First-principles data

Formula; Symmetry; Functional; Bulk modulus B [GPa]
In2AlGaTe3Se; #8; PBEsol; 24